Computed values

Au$_9$Cu$_8$Ag [C2/m], middle pair | r2SCAN | shortest Ag–Ag distance: 3.483 Å